Mn-for-Mo substitution at the (114)[1-10] symmetric tilt grain boundary in MoSi2 with the C11b structure (one solute atom per 0.81 nm²) was studied in DFT-PBEsol (remark: not checked against measurements), where its segregation energy from a substitutional site in bulk MoSi2 (negative if bound) (most stable site) equals -0.66 eV.